At the DFT (r2SCAN) level, the zirconium palladium oxide Zr₄Pd₂O (Fd3̄m) shows a Wulff shape elongation of 1, a degree of flatness of the equilibrium particle shape of 1, a surface energy weighted by Wulff facet area fractions of 1.825 J/m², an E_form (5 nm NP) of -1.004 eV/atom and an ECS sphericity of 0.99.